Relaxed structures from a DFT study of these cases:
- bis(ethylcyclopentadienyl)ruthenium adsorbed on a full inhibitor layer of ethanethiol (bound by EtSH → C2H5S* + ½ H2; 5.0 per nm²) on bare TiN(100)
- the reaction [C2H5S]* + Ru(EtCp)2 → EtCp* + [C2H5S]Ru(EtCp) (Ru(EtCp)2 = bis(ethylcyclopentadienyl)ruthenium) at a full inhibitor layer of ethanethiol (bound by EtSH → C2H5S* + ½ H2; 5.0 per nm²) on bare TiN(100)
- bis(ethylcyclopentadienyl)ruthenium adsorbed on a full inhibitor layer of ethanethiol (bound by EtSH → C2H5S* + ½ H2; 5.0 per nm²), less one molecule per cell, on bare TiN(100)
- the reaction [C2H5S]* + Ru(EtCp)2 → EtCp* + [C2H5S]Ru(EtCp) (Ru(EtCp)2 = bis(ethylcyclopentadienyl)ruthenium) at a full inhibitor layer of ethanethiol (bound by EtSH → C2H5S* + ½ H2; 5.0 per nm²), less one molecule per cell, on bare TiN(100)

They can include metastable forms and reference structures, such as a clean host or a free molecule. Learned potentials proposed many of the starting structures, and made any amorphous part.

A slab (C32H63N80RuS9Ti80), relaxed in r2SCAN+rVV10 with the first 80 atoms held:
265
Lattice="13.3585 0 0 0 13.3585 0 0 0 32.5" pbc="T T F"
N 0 0 6
N 6.679 0 6
Ti 4.676 0.668 6
Ti 11.355 0.668 6
N 2.672 1.336 6
N 9.351 1.336 6
Ti 0.668 2.004 6
Ti 7.347 2.004 6
N 5.343 2.672 6
N 12.023 2.672 6
Ti 3.34 3.34 6
Ti 10.019 3.34 6
N 1.336 4.008 6
N 8.015 4.008 6
Ti 6.011 4.676 6
Ti 12.691 4.676 6
N 4.008 5.343 6
N 10.687 5.343 6
Ti 2.004 6.011 6
Ti 8.683 6.011 6
N 0 6.679 6
N 6.679 6.679 6
Ti 4.676 7.347 6
Ti 11.355 7.347 6
N 2.672 8.015 6
N 9.351 8.015 6
Ti 0.668 8.683 6
Ti 7.347 8.683 6
N 5.343 9.351 6
N 12.023 9.351 6
Ti 3.34 10.019 6
Ti 10.019 10.019 6
N 1.336 10.687 6
N 8.015 10.687 6
Ti 6.011 11.355 6
Ti 12.691 11.355 6
N 4.008 12.023 6
N 10.687 12.023 6
Ti 2.004 12.691 6
Ti 8.683 12.691 6
Ti 0 0 8.112
Ti 6.679 0 8.112
N 4.676 0.668 8.112
N 11.355 0.668 8.112
Ti 2.672 1.336 8.112
Ti 9.351 1.336 8.112
N 0.668 2.004 8.112
N 7.347 2.004 8.112
Ti 5.343 2.672 8.112
Ti 12.023 2.672 8.112
N 3.34 3.34 8.112
N 10.019 3.34 8.112
Ti 1.336 4.008 8.112
Ti 8.015 4.008 8.112
N 6.011 4.676 8.112
N 12.691 4.676 8.112
Ti 4.008 5.343 8.112
Ti 10.687 5.343 8.112
N 2.004 6.011 8.112
N 8.683 6.011 8.112
Ti 0 6.679 8.112
Ti 6.679 6.679 8.112
N 4.676 7.347 8.112
N 11.355 7.347 8.112
Ti 2.672 8.015 8.112
Ti 9.351 8.015 8.112
N 0.668 8.683 8.112
N 7.347 8.683 8.112
Ti 5.343 9.351 8.112
Ti 12.023 9.351 8.112
N 3.34 10.019 8.112
N 10.019 10.019 8.112
Ti 1.336 10.687 8.112
Ti 8.015 10.687 8.112
N 6.011 11.355 8.112
N 12.691 11.355 8.112
Ti 4.008 12.023 8.112
Ti 10.687 12.023 8.112
N 2.004 12.691 8.112
N 8.683 12.691 8.112
N 0.003 0.007 10.229
Ti 11.324 0.64 10.211
Ti 4.681 0.684 10.225
N 2.674 1.34 10.235
Ti 7.345 1.997 10.245
Ti 0.68 2.052 10.205
N 12.022 2.673 10.243
Ti 3.357 3.34 10.226
Ti 10.028 3.352 10.236
N 1.342 4.012 10.247
N 8.022 4.001 10.25
Ti 6.022 4.669 10.229
Ti 12.696 4.698 10.224
N 4.011 5.341 10.247
Ti 1.993 5.996 10.229
Ti 8.678 6.008 10.233
Ti 4.674 7.336 10.239
Ti 0.674 8.702 10.241
Ti 7.355 8.675 10.222
N 5.343 9.343 10.248
Ti 3.335 10.002 10.216
Ti 10.01 10.053 10.24
Ti 12.662 11.344 10.232
Ti 6.001 11.358 10.227
Ti 2.029 12.676 10.198
Ti 8.702 12.664 10.238
N 6.685 13.355 10.249
N 9.348 1.331 10.264
N 5.352 2.671 10.259
N 10.691 5.349 10.259
N 0.003 6.696 10.268
N 6.679 6.677 10.256
Ti 11.353 7.345 10.263
N 2.668 8.005 10.256
N 9.356 8.02 10.258
N 12.014 9.354 10.271
N 1.335 10.692 10.27
N 8.001 10.685 10.254
N 4.01 12.021 10.258
N 10.687 12.021 10.275
Ti 13.351 0.011 12.191
Ti 2.681 1.344 12.234
Ti 12.038 2.701 12.244
N 1.979 12.745 12.241
Ti 6.647 0.007 12.264
N 4.669 0.66 12.343
N 11.416 0.672 12.256
N 0.668 1.993 12.293
N 3.348 3.333 12.323
N 10.018 3.307 12.346
Ti 8.026 3.996 12.261
N 6.025 4.682 12.31
N 12.716 4.687 12.297
Ti 4.009 5.333 12.25
N 2.017 5.964 12.277
N 8.687 6.007 12.31
Ti 0.013 6.697 12.3
Ti 9.35 7.992 12.272
N 0.643 8.733 12.337
N 7.346 8.689 12.283
Ti 5.33 9.334 12.252
N 3.356 9.966 12.275
N 9.958 10.033 12.285
Ti 1.402 10.71 12.339
N 5.963 11.361 12.302
N 12.722 11.417 12.3
N 8.669 12.66 12.285
Ti 9.392 1.302 12.365
N 7.361 1.988 12.351
N 4.663 7.336 12.368
N 11.356 7.358 12.4
Ti 2.648 8.014 12.435
Ti 12.025 9.396 12.386
Ti 3.988 12.019 12.385
Ti 5.359 2.676 12.501
Ti 1.33 3.996 12.483
Ti 10.701 5.321 12.47
Ti 6.668 6.686 12.481
Ti 7.973 10.691 12.465
Ti 10.676 12.016 12.718
H 8.572 8.569 14.534
H 7.38 13.26 14.46
S 9.955 0.259 14.629
H 2.886 2.001 14.591
H 7.386 4.221 14.611
H 9.202 6.868 14.6
S 11.326 10.312 14.597
S 2.872 11.757 14.582
H 5.786 12.437 14.639
H 11.726 1.926 14.696
S 1.929 7.759 14.714
H 1.239 1.323 14.769
S 1.212 3.727 14.84
S 10.776 4.877 14.808
S 6.817 6.959 14.833
S 7.627 10.887 14.835
S 5.429 2.837 14.868
H 3.293 5.781 14.881
H 7.817 2.51 14.965
H 12.893 5.996 14.959
C 8.514 7.596 15.049
H 13.253 11.703 14.959
C 6.808 12.505 15.031
C 1.936 2.08 15.147
H 3.85 9.631 15.119
C 7.151 3.337 15.231
C 11.412 1.101 15.347
H 11.559 7.117 15.259
H 12.231 0.378 15.398
C 11.937 6.115 15.484
C 3.193 6.69 15.492
H 4.146 7.224 15.471
H 0.179 10.05 15.471
C 12.809 10.864 15.503
C 3.744 10.573 15.666
H 4.746 10.958 15.862
H 6.26 0.571 16.539
C 8.882 7.798 16.505
C 6.775 12.967 16.477
C 2.228 1.843 16.617
H 9.888 8.221 16.573
H 2.644 0.84 16.747
C 11.094 1.661 16.722
H 10.274 2.377 16.661
C 7.335 3.735 16.684
H 8.365 4.067 16.842
H 1.978 9.977 16.756
H 6.667 4.557 16.944
H 1.883 5.735 16.916
C 2.815 6.3 16.908
C 12.482 11.247 16.935
H 7.789 13.073 16.867
H 2.95 2.571 16.985
C 12.158 5.927 16.972
H 8.858 6.845 17.037
H 8.193 8.484 16.996
C 2.977 10.363 16.959
H 11.665 11.97 16.974
H 11.968 2.185 17.116
H 6.237 12.248 17.095
H 1.314 1.924 17.208
H 12.588 4.944 17.174
H 7.131 2.892 17.346
H 3.6 5.671 17.336
H 12.852 6.687 17.342
H 10.816 0.865 17.415
H 0.002 11.682 17.418
H 11.221 6.016 17.524
H 2.704 7.184 17.539
H 6.601 9.948 17.527
H 12.177 10.37 17.508
H 2.884 11.3 17.512
H 5.905 7.355 17.576
H 3.5 9.644 17.592
C 5.649 8.089 18.327
C 6.025 9.468 18.305
H 8.558 11.061 18.682
H 10.243 10.584 18.816
H 9.6 8.314 19.067
H 4.823 12.11 19.202
H 9.774 12.229 19.23
C 9.461 11.184 19.282
C 4.875 7.866 19.505
C 5.482 10.109 19.467
H 6.545 11.945 19.464
H 4.443 6.926 19.813
C 5.572 11.568 19.794
C 9.029 8.252 19.98
H 8.464 6.087 20.06
Ru 6.871 8.542 20.081
C 4.77 9.107 20.205
C 8.427 7.069 20.506
C 9.222 10.755 20.725
C 8.744 9.343 20.864
H 4.247 9.26 21.137
H 8.493 11.42 21.198
H 10.152 10.872 21.295
C 5.369 11.887 21.27
H 5.516 12.95 21.462
H 4.36 11.629 21.597
C 7.766 7.416 21.722
C 7.963 8.814 21.943
H 6.072 11.322 21.884
H 7.216 6.743 22.362
H 7.591 9.381 22.783

A slab (C32H63N80RuS9Ti80), relaxed in r2SCAN+rVV10 with the first 80 atoms held:
265
Lattice="13.3585 0 0 0 13.3585 0 0 0 32.5" pbc="T T F"
N 0 0 6
N 6.679 0 6
Ti 4.676 0.668 6
Ti 11.355 0.668 6
N 2.672 1.336 6
N 9.351 1.336 6
Ti 0.668 2.004 6
Ti 7.347 2.004 6
N 5.343 2.672 6
N 12.023 2.672 6
Ti 3.34 3.34 6
Ti 10.019 3.34 6
N 1.336 4.008 6
N 8.015 4.008 6
Ti 6.011 4.676 6
Ti 12.691 4.676 6
N 4.008 5.343 6
N 10.687 5.343 6
Ti 2.004 6.011 6
Ti 8.683 6.011 6
N 0 6.679 6
N 6.679 6.679 6
Ti 4.676 7.347 6
Ti 11.355 7.347 6
N 2.672 8.015 6
N 9.351 8.015 6
Ti 0.668 8.683 6
Ti 7.347 8.683 6
N 5.343 9.351 6
N 12.023 9.351 6
Ti 3.34 10.019 6
Ti 10.019 10.019 6
N 1.336 10.687 6
N 8.015 10.687 6
Ti 6.011 11.355 6
Ti 12.691 11.355 6
N 4.008 12.023 6
N 10.687 12.023 6
Ti 2.004 12.691 6
Ti 8.683 12.691 6
Ti 0 0 8.112
Ti 6.679 0 8.112
N 4.676 0.668 8.112
N 11.355 0.668 8.112
Ti 2.672 1.336 8.112
Ti 9.351 1.336 8.112
N 0.668 2.004 8.112
N 7.347 2.004 8.112
Ti 5.343 2.672 8.112
Ti 12.023 2.672 8.112
N 3.34 3.34 8.112
N 10.019 3.34 8.112
Ti 1.336 4.008 8.112
Ti 8.015 4.008 8.112
N 6.011 4.676 8.112
N 12.691 4.676 8.112
Ti 4.008 5.343 8.112
Ti 10.687 5.343 8.112
N 2.004 6.011 8.112
N 8.683 6.011 8.112
Ti 0 6.679 8.112
Ti 6.679 6.679 8.112
N 4.676 7.347 8.112
N 11.355 7.347 8.112
Ti 2.672 8.015 8.112
Ti 9.351 8.015 8.112
N 0.668 8.683 8.112
N 7.347 8.683 8.112
Ti 5.343 9.351 8.112
Ti 12.023 9.351 8.112
N 3.34 10.019 8.112
N 10.019 10.019 8.112
Ti 1.336 10.687 8.112
Ti 8.015 10.687 8.112
N 6.011 11.355 8.112
N 12.691 11.355 8.112
Ti 4.008 12.023 8.112
Ti 10.687 12.023 8.112
N 2.004 12.691 8.112
N 8.683 12.691 8.112
N 0.002 0.007 10.229
Ti 11.323 0.639 10.211
Ti 4.681 0.684 10.225
N 2.673 1.339 10.234
Ti 7.345 1.997 10.245
Ti 0.68 2.051 10.205
N 12.022 2.673 10.243
Ti 3.357 3.339 10.225
Ti 10.029 3.353 10.236
N 1.342 4.011 10.247
N 8.022 4.001 10.249
Ti 6.022 4.669 10.228
Ti 12.696 4.699 10.225
N 4.01 5.341 10.247
Ti 1.992 5.995 10.228
Ti 8.678 6.008 10.234
Ti 4.676 7.335 10.238
Ti 0.672 8.704 10.24
Ti 7.355 8.675 10.223
N 5.343 9.343 10.247
Ti 3.333 10.003 10.216
Ti 10.009 10.053 10.241
Ti 12.663 11.343 10.232
Ti 6.003 11.357 10.226
Ti 2.026 12.676 10.197
Ti 8.701 12.664 10.238
N 6.685 13.355 10.249
N 9.347 1.331 10.263
N 5.352 2.67 10.259
N 10.691 5.349 10.259
N 0.003 6.697 10.271
N 6.679 6.677 10.256
Ti 11.355 7.345 10.265
N 2.668 8.005 10.255
N 9.356 8.019 10.259
N 12.013 9.353 10.271
N 1.334 10.693 10.271
N 8.001 10.684 10.254
N 4.01 12.02 10.257
N 10.686 12.021 10.275
Ti 13.35 0.011 12.191
Ti 2.681 1.344 12.233
Ti 12.036 2.701 12.244
N 1.978 12.746 12.238
Ti 6.646 0.007 12.264
N 4.668 0.66 12.346
N 11.414 0.671 12.257
N 0.667 1.992 12.292
N 3.348 3.332 12.323
N 10.017 3.307 12.344
Ti 8.027 3.996 12.26
N 6.025 4.683 12.307
N 12.717 4.687 12.301
Ti 4.008 5.33 12.25
N 2.019 5.961 12.272
N 8.685 6.007 12.311
Ti 0.018 6.697 12.308
Ti 9.349 7.99 12.271
N 0.641 8.737 12.33
N 7.346 8.689 12.286
Ti 5.331 9.332 12.251
N 3.356 9.965 12.274
N 9.956 10.033 12.285
Ti 1.403 10.711 12.346
N 5.964 11.359 12.301
N 12.72 11.417 12.301
N 8.668 12.66 12.286
Ti 9.392 1.301 12.365
N 7.36 1.987 12.351
N 4.661 7.335 12.367
N 11.355 7.357 12.403
Ti 2.649 8.015 12.421
Ti 12.025 9.398 12.386
Ti 3.988 12.019 12.379
Ti 5.359 2.675 12.499
Ti 1.329 3.994 12.481
Ti 10.704 5.322 12.471
Ti 6.664 6.685 12.482
Ti 7.971 10.69 12.469
Ti 10.674 12.018 12.72
H 7.352 13.264 14.468
S 9.953 0.263 14.634
H 2.888 1.995 14.584
H 7.411 4.207 14.589
H 9.169 6.85 14.586
H 8.562 8.559 14.583
S 11.318 10.311 14.598
S 2.858 11.737 14.574
H 5.77 12.414 14.633
H 11.709 1.947 14.681
S 1.877 7.746 14.687
H 1.244 1.314 14.776
S 1.211 3.719 14.838
S 10.767 4.863 14.805
S 6.787 6.96 14.835
S 7.633 10.895 14.844
S 5.429 2.864 14.867
H 3.235 5.768 14.873
H 13.272 11.667 14.95
H 7.811 2.491 14.956
H 12.882 5.983 14.984
C 6.787 12.499 15.035
C 1.942 2.075 15.145
C 8.493 7.57 15.063
H 3.826 9.598 15.067
C 7.162 3.332 15.218
C 11.414 1.116 15.333
H 11.545 7.098 15.284
H 12.242 0.4 15.367
C 11.921 6.095 15.502
C 3.137 6.683 15.476
H 4.092 7.214 15.451
H 0.146 10.023 15.515
C 12.798 10.857 15.512
C 3.726 10.53 15.633
H 4.73 10.907 15.832
H 6.175 0.552 16.528
C 8.873 7.703 16.524
C 6.731 12.971 16.478
C 2.246 1.844 16.614
H 9.897 8.077 16.601
H 2.665 0.844 16.746
C 11.117 1.67 16.714
H 10.289 2.378 16.67
C 7.36 3.743 16.664
H 1.959 9.93 16.72
H 8.404 4.026 16.823
H 6.734 4.603 16.904
H 1.809 5.773 16.915
C 2.759 6.307 16.895
C 2.966 10.295 16.925
C 12.458 11.292 16.925
H 11.678 12.056 16.922
H 7.737 13.125 16.868
H 2.969 2.577 16.974
C 12.13 5.891 16.991
H 8.815 6.731 17.018
H 8.217 8.396 17.049
H 11.994 2.204 17.091
H 6.225 12.233 17.105
H 1.336 1.926 17.212
H 12.579 4.915 17.183
H 7.109 2.923 17.34
H 3.526 5.65 17.314
H 10.86 0.874 17.414
H 12.799 6.661 17.382
H 6.519 9.834 17.433
H 13.345 11.7 17.417
H 11.183 5.948 17.531
H 2.684 7.195 17.526
H 3.483 9.551 17.533
H 12.094 10.45 17.514
H 2.894 11.216 17.508
H 6.076 7.208 17.73
C 6.009 9.374 18.268
H 9.881 9.652 18.321
H 9.692 12.091 18.279
C 5.767 7.975 18.425
H 5.257 5.116 18.651
H 8.128 11.424 18.759
C 9.17 11.54 19.063
C 9.805 10.173 19.279
H 9.42 7.248 19.423
C 5.421 10.049 19.381
H 5.414 11.115 19.55
C 5.032 7.772 19.637
H 10.833 10.3 19.642
C 5.316 5.258 19.732
H 3.47 6.351 19.859
H 6.37 5.375 19.991
H 9.192 12.144 19.973
Ru 6.962 8.7 20.109
H 4.939 4.349 20.203
C 4.514 6.475 20.174
C 8.98 7.87 20.188
C 4.817 9.063 20.22
C 9.064 9.299 20.24
H 4.28 9.252 21.138
H 4.496 6.533 21.266
C 8.248 7.414 21.326
C 8.374 9.717 21.423
H 8.038 6.387 21.579
H 8.261 10.735 21.761
C 7.872 8.558 22.089
H 7.319 8.55 23.015

A slab (C32H63N80RuS9Ti80), relaxed in r2SCAN+rVV10 with the first 80 atoms held:
265
Lattice="13.3585 0 0 0 13.3585 0 0 0 32.5" pbc="T T F"
N 0 0 6
N 6.679 0 6
Ti 4.676 0.668 6
Ti 11.355 0.668 6
N 2.672 1.336 6
N 9.351 1.336 6
Ti 0.668 2.004 6
Ti 7.347 2.004 6
N 5.343 2.672 6
N 12.023 2.672 6
Ti 3.34 3.34 6
Ti 10.019 3.34 6
N 1.336 4.008 6
N 8.015 4.008 6
Ti 6.011 4.676 6
Ti 12.691 4.676 6
N 4.008 5.343 6
N 10.687 5.343 6
Ti 2.004 6.011 6
Ti 8.683 6.011 6
N 0 6.679 6
N 6.679 6.679 6
Ti 4.676 7.347 6
Ti 11.355 7.347 6
N 2.672 8.015 6
N 9.351 8.015 6
Ti 0.668 8.683 6
Ti 7.347 8.683 6
N 5.343 9.351 6
N 12.023 9.351 6
Ti 3.34 10.019 6
Ti 10.019 10.019 6
N 1.336 10.687 6
N 8.015 10.687 6
Ti 6.011 11.355 6
Ti 12.691 11.355 6
N 4.008 12.023 6
N 10.687 12.023 6
Ti 2.004 12.691 6
Ti 8.683 12.691 6
Ti 0 0 8.112
Ti 6.679 0 8.112
N 4.676 0.668 8.112
N 11.355 0.668 8.112
Ti 2.672 1.336 8.112
Ti 9.351 1.336 8.112
N 0.668 2.004 8.112
N 7.347 2.004 8.112
Ti 5.343 2.672 8.112
Ti 12.023 2.672 8.112
N 3.34 3.34 8.112
N 10.019 3.34 8.112
Ti 1.336 4.008 8.112
Ti 8.015 4.008 8.112
N 6.011 4.676 8.112
N 12.691 4.676 8.112
Ti 4.008 5.343 8.112
Ti 10.687 5.343 8.112
N 2.004 6.011 8.112
N 8.683 6.011 8.112
Ti 0 6.679 8.112
Ti 6.679 6.679 8.112
N 4.676 7.347 8.112
N 11.355 7.347 8.112
Ti 2.672 8.015 8.112
Ti 9.351 8.015 8.112
N 0.668 8.683 8.112
N 7.347 8.683 8.112
Ti 5.343 9.351 8.112
Ti 12.023 9.351 8.112
N 3.34 10.019 8.112
N 10.019 10.019 8.112
Ti 1.336 10.687 8.112
Ti 8.015 10.687 8.112
N 6.011 11.355 8.112
N 12.691 11.355 8.112
Ti 4.008 12.023 8.112
Ti 10.687 12.023 8.112
N 2.004 12.691 8.112
N 8.683 12.691 8.112
N 0.008 0.004 10.24
Ti 11.337 0.639 10.224
Ti 4.685 0.676 10.229
N 2.676 1.337 10.233
Ti 0.675 2.039 10.21
Ti 7.35 2 10.244
N 12.023 2.672 10.249
Ti 3.35 3.338 10.233
Ti 10.03 3.353 10.24
N 1.343 4.009 10.247
Ti 6.023 4.662 10.23
Ti 12.702 4.696 10.225
N 4.01 5.34 10.244
Ti 1.991 5.997 10.221
Ti 8.669 6.01 10.239
Ti 4.678 7.338 10.233
Ti 0.66 8.69 10.218
Ti 7.35 8.683 10.227
N 5.344 9.345 10.249
Ti 3.347 10.012 10.21
Ti 10.011 10.057 10.233
N 1.328 10.691 10.246
N 8.002 10.687 10.25
Ti 6.003 11.357 10.238
Ti 12.65 11.359 10.229
Ti 2.034 12.683 10.206
Ti 8.71 12.669 10.24
N 9.354 1.332 10.265
N 5.351 2.668 10.261
N 8.024 4.002 10.252
N 10.688 5.349 10.26
N 0.001 6.692 10.27
N 6.677 6.678 10.257
Ti 11.355 7.337 10.261
N 2.667 8.008 10.255
N 9.354 8.02 10.257
N 12.009 9.354 10.262
N 4.013 12.02 10.251
N 10.687 12.025 10.271
N 6.69 13.355 10.255
Ti 0.008 0.002 12.239
Ti 2.689 1.345 12.219
Ti 12.038 2.696 12.248
Ti 4.005 5.326 12.238
Ti 1.362 10.688 12.245
Ti 6.654 0.004 12.268
N 4.674 0.658 12.342
N 11.422 0.673 12.282
N 0.683 1.997 12.285
N 7.378 1.987 12.331
N 10.023 3.31 12.34
Ti 8.027 4.005 12.268
N 6.015 4.67 12.315
N 12.715 4.688 12.295
N 2.022 5.977 12.273
N 8.671 6.021 12.339
Ti 0.025 6.708 12.323
Ti 9.344 7.991 12.257
N 0.625 8.737 12.267
N 7.352 8.688 12.294
Ti 5.328 9.336 12.261
N 3.331 9.984 12.271
N 9.968 10.039 12.266
N 5.983 11.356 12.318
N 12.715 11.407 12.31
N 2.006 12.71 12.286
N 8.684 12.667 12.286
Ti 9.396 1.308 12.383
N 3.34 3.336 12.358
N 4.64 7.337 12.353
N 11.352 7.356 12.406
Ti 2.65 8.01 12.4
Ti 12.011 9.388 12.383
Ti 3.979 12.009 12.441
Ti 5.367 2.665 12.5
Ti 1.315 4.015 12.49
Ti 10.702 5.34 12.47
Ti 6.65 6.692 12.475
Ti 7.989 10.688 12.48
Ti 10.687 12.021 12.768
H 0.536 0.779 14.337
H 7.382 13.206 14.55
S 9.832 0.28 14.649
H 7.237 4.339 14.558
S 1.619 7.949 14.614
S 11.19 10.206 14.587
H 3.915 9.334 14.7
S 0.905 3.991 14.832
S 10.684 4.797 14.774
S 6.432 7.017 14.818
H 8.547 8.159 14.776
H 5.453 10.23 14.838
S 7.848 10.86 14.837
S 3.511 11.676 14.78
H 5.881 12.273 14.849
H 1.148 12.5 14.764
S 5.585 2.615 14.86
H 7.984 2.743 14.944
H 3.303 4.065 15.098
C 6.923 12.399 15.148
H 12.823 12.931 15.098
C 0.484 13.309 15.064
H 11.68 1.775 15.211
H 2.715 2.434 15.215
C 7.176 3.439 15.194
H 8.733 6.435 15.193
C 4.425 10.158 15.211
H 12.501 6.264 15.345
C 8.139 7.332 15.383
C 2.507 3.461 15.535
H 2.697 6.009 15.506
H 0.043 10.57 15.528
H 10.938 7.051 15.578
C 11.49 6.121 15.736
C 10.987 1.14 15.774
C 2.642 7.049 15.827
H 3.653 7.459 15.805
C 12.394 10.462 15.933
H 11.562 0.363 16.276
H 2.024 0.765 16.286
C 0.96 0.547 16.393
H 9.657 2.744 16.355
H 12.657 8.378 16.403
H 12.121 11.389 16.44
H 0.454 1.501 16.562
C 7.265 3.893 16.641
C 7.002 12.812 16.606
C 4.463 9.898 16.706
H 6.408 0.358 16.762
C 10.239 1.951 16.815
H 8.215 4.405 16.811
C 8.183 7.731 16.846
H 6.453 4.585 16.866
H 5.118 9.047 16.909
C 12.324 9.291 16.894
H 8.036 13.008 16.891
C 2.542 3.57 17.046
H 7.619 8.65 17.013
H 3.47 9.667 17.091
H 2.026 11.246 17.138
C 11.539 5.741 17.205
C 2.031 7.157 17.215
H 9.217 7.909 17.154
H 4.84 10.767 17.245
H 6.614 12.021 17.249
H 7.202 3.04 17.32
H 12.149 4.846 17.344
H 1.074 6.633 17.258
H 11.305 9.147 17.258
H 9.578 1.316 17.408
H 3.558 3.377 17.398
H 2.252 4.569 17.369
H 10.96 2.425 17.487
H 1.871 2.853 17.52
H 7.767 6.941 17.474
H 1.852 8.2 17.484
H 10.538 5.538 17.593
C 0.766 13.03 17.59
H 11.974 6.551 17.797
H 12.973 9.478 17.751
C 1.36 11.748 17.823
H 2.699 6.723 17.964
H 4.179 1.252 18.11
C 13.302 13.329 18.726
H 12.719 0.872 18.853
C 3.844 0.908 19.077
C 0.912 11.267 19.092
H 4.807 12.252 19.246
Ru 2.023 13.108 19.376
H 1.185 10.327 19.548
C 0.035 12.247 19.652
C 4.175 13.013 19.677
H 2.567 2.592 19.826
C 2.988 1.61 19.982
H 12.887 12.178 20.603
C 3.522 12.945 20.946
C 2.777 0.794 21.14
H 3.571 12.121 21.643
H 1.168 1.811 22.079
C 2.014 1.179 22.365
H 1.592 0.281 22.824
H 3.3 2.831 22.944
C 2.891 1.917 23.379
H 3.732 1.294 23.689
H 2.321 2.189 24.268
